DFT results

Q: What does DFT (LDA) give for KRbMgZn₂Se₄ (Cm)?
A: The energy of mixing ΔE_mix (reference states: Rb₂MgZn₂Se₄ and K₂MgZn₂Se₄, both in space group C2/m) is 2.288 meV/atom.